Computed values

When Cu₂O₂Pb (I4₁/amd) is calculated with PBEsol (remark: doubtful), the hole mass (harmonic mean over directions) is 0.940 m_e.
We ran PBEsol on InMgO₆ScSi (R3) (in the MgAlInSiO₆ lattice) (remark: doubtful) and found that its hole mass (harmonic mean over directions) is 3.057 m_e.
We ran revTPSS on Ag₃P₁₁ (Cm) and found that its hole mass (harmonic mean over directions) is 0.337 m_e.
When CdCl₆InK (P312) is calculated with HSE06 (remark: doubtful), the hole mass (harmonic mean over directions) is 5.419 m_e.